DFT results

## C vacancy with added 3 H near the interface of nitrided SiO2 on the polar faces of 4H-SiC, interface 1, nitrided SiO2 against the Si face ((0001)) of 4H-SiC, 3.8 Å into the 4H-SiC
r²SCAN results
remark: one site in one model; not checked against measurements
binding energy (positive if bound) relative to 3 separate atoms of interstitial H 4.9 Å into the 4H-SiC (Fermi level at the VBM of 4H-SiC): 2.61 eV
binding energy (positive if bound) relative to 3 separate atoms of interstitial H 4.9 Å into the 4H-SiC (Fermi level at mid-gap of 4H-SiC): 7.54 eV
binding energy (positive if bound) relative to 3 separate atoms of interstitial H 4.9 Å into the 4H-SiC (Fermi level at the CBM of 4H-SiC): 3.25 eV

## splitting of surface-bound Al(CH3)2Cl into adsorbed Al(CH3)2 and one chlorine adatom on the aluminum-terminated (110) face of Al3Ta precovered with 15.1 fluorine atoms per square nanometer, periodic surface cell of 1.4 square nanometres
r2SCAN+rVV10//rev-vdW-DF2 results
remark: the same calculation in rev-vdW-DF2 missed its lab check on clean surfaces' barriers; the surface itself rearranges; the layer rearranges into a lower form than its reference; the layer has a lower arrangement that the search missed; counts from the reactant's rearranged layer; the search may have missed a lower arrangement of the layer; may include a further rebuilding of the surface
activation barrier from the adsorbed reactant: 0.06 eV

## HF2⁻-mediated Ge–Si bond breaking with NH4⁺ participation in the SiGe model compound GeH(SiH3)2-SiH3 in water, 1 M pre-complexed etchant, +3 explicit H2O, direct reaction, no adduct formed
ωB97M-V/C-PCM//B3LYP-D4 results
remark: this method missed its lab check; the change with temperature is unreliable; ωB97M-V's barriers for Ge and SiGe are far above those from measured etch rates
log10 of the Eyring rate per bond in s⁻¹ (80 °C, 1 mol/L of preassociated etchant): -15.4

## amorphous In-Ga-Zn oxide (In:Ga:Zn = 5:1:6), Zn atom (neighbours O at 1.90, 1.98 and 2.00 Å; nearest metal Zn at 2.80 Å; 1.89 Å from the defect) with the most spin in its sphere at an O vacancy with one H 2.7 Å away (charge 0; as H on metal; the missing O was bonded to 1 In and 3 Zn; the metals nearest to the vacant site are Zn at 1.9 Å, Zn at 2.0 Å, In at 2.2 Å, Zn at 2.2 Å and Zn at 3.1 Å)
r²SCAN results
remark: not checked against measurements; a learned potential made the glass; it may ionize in a larger cell; the isotropic part lacks core polarization; this form is never the stable one in HSE06
isotropic ⁶⁷Zn hyperfine coupling: 249 MHz
principal ⁶⁷Zn hyperfine value (smallest in size): 240 MHz
principal ⁶⁷Zn hyperfine value (middle in size): 242 MHz
principal ⁶⁷Zn hyperfine value (largest in size): 265 MHz

## N2H4* on CH2CHCH2-precovered Ir(211), 1.8 CH2CHCH2 nm⁻², periodic surface cell of 1.09 square nanometres
rev-vdW-DF2 results
shortest bond from adsorbate N to surface Ir: 2.16 Å
longest N-H bond length within the adsorbate: 1.05 Å
N-N bond length within the adsorbate: 1.47 Å

## Ni2Al3 (P-3m1), B trapped at a vacancy of Ni, B next to 8 Al and 3 Ni, including the vacancy's formation, B taken from B2H6 with release of H2, removed Ni referred to the pure element
r²SCAN results
remark: not checked against measurements
solution energy (without zero-point energy): 2.65 eV
solution energy (with zero-point energy): 2.26 eV

## amorphous In-Ga-Zn oxide (In:Ga:Zn = 2:1:2), In atom (bonded to 6 O; to 5 O without the defect; 3.82 Å from the defect) at interstitial H (charge -1; as a hydroxyl; nearest metals In at 2.6 Å, Zn at 2.6 Å, Zn at 2.6 Å, In at 2.7 Å and In at 2.8 Å)
r²SCAN results
remark: not checked against measurements; a learned potential made the glass; it may ionize in a larger cell; metals trap two of the electrons, and in HSE06 such forms are almost never as stable as charge +1; without the cell's charged background, about 0.2 eV higher per unit of positive charge; with the core hole its sign may differ
initial-state In 1s binding-energy shift (relative to its element's mean in the defect-free film): 0.19 eV
initial-state In 1s binding-energy shift (relative to the same atom without the defect): 0.05 eV

## aqueous PAA oxidation of the Si-C bond of SiF3-CH2SiH3, cluster model of SiC or SiCO, 3 additional explicit waters, etchant concentration 1 mol L⁻¹, via a stepwise oxidation mechanism, not the lowest route located
LC-ωPBE-D3(BJ)/SMD//B3LYP-D4 results
remark: this method missed its lab check
Gibbs energy barrier at 25 °C (largest rise from the reactants or any minimum reached first): 152.7 kJ/mol

## H-covered Mo(100) at a coverage of 1.3 H atoms/nm², starting from the clean surface, in-plane supercell area: 0.79 nm2
r2SCAN+rVV10 results
remark: r2SCAN+rVV10's magnetism here may be an artefact
mean Bader charge before the modification (surface Mo bonded to 1 H of the added atoms): -0.10 e
mean Bader charge after the modification (surface Mo bonded to 1 H of the added atoms): 0.16 e
mean length of the intact back bonds to Mo before the modification (surface Mo bonded to 1 H of the added atoms): 2.713 Å
mean length of the intact back bonds to Mo after the modification (surface Mo bonded to 1 H of the added atoms): 2.816 Å

## alpha-quartz SiO2 (P3221), Al on Si's site next to Ge on Si's site, net spin 1 μB at charge 0 and 0 μB at charge -1
HSE06 results
remark: such barriers missed their lab check, and real ones can be far lower
Marcus capture barrier (hole capture at charge -1): 0.02 eV

## protolytic ligand substitution of AlH(CH3)2(g) with CH3CH(CH3)OH(g) that produces Al(CH3CH(CH3)O)(CH3)2(g) and releases H2(g)
transition-state theory with Eckart tunneling on ωB97M-V//ωB97X-D3(BJ) results
remark: this method missed its lab check on rates; overstated, as the saddle lies below the reactants
log10 of the reaction probability per collision (100 °C, high-pressure limit): -1.4
log10 of the reaction probability per collision (200 °C, high-pressure limit): -2.4
log10 of the reaction probability per collision (300 °C, high-pressure limit): -3.0
log10 of the reaction probability per collision (400 °C, high-pressure limit): -3.5

## a W vacancy near the interface of amorphous Al2O3 on monolayer WSe2, 3.2 Å into the monolayer WSe2 from interface 2, at a site bonded to 6 Se
HSE06+D3(BJ) results
remark: one site in one model; this method missed its lab check
isotropic Se-77 hyperfine coupling of the atom with the most spin (charge state +1): 17.3 MHz